Simulation summary

crystal; method; remark; thermochemical threshold energy at 0 K [eV]
the gas-phase dissociative ionization e⁻ + InMe2(OMe) → InMe(OMe) + CH3⁺ + 2 e⁻; PBE0-D3(BJ)//ωB97X-D3(BJ); not checked against measurements; 12.51
gas-phase dissociative ionization e⁻ + MoCp(OH)2 → MoCp(OH) + OH⁺ + 2 e⁻; r2SCAN-D4//ωB97X-D3(BJ); "not checked against measurements; a ground state's spin is unsure"; 16.72